DFT results

monoclinic HfO2, Be incorporated on the Hf sublattice (BeHf) | r2SCAN with HSE06 band edges (remark: the host's gap may be too narrow; the carriers probably lie mostly on the host's atoms) | charge-state transition level (+2/+1) referenced to the VBM 0.78 eV | charge-state transition level (+2/+1) under the CBM 4.90 eV